When ZnAgKS2 (P2/c) is calculated with r²SCAN, the electron band mass is 0.38 m0.
When GdGa3O6 (R3) (+2.4% uniaxial strain along [0001], other dimensions held) is calculated with MGGAC, the highest spin magnetic moment among all atomic sites is 6.794 μ_B.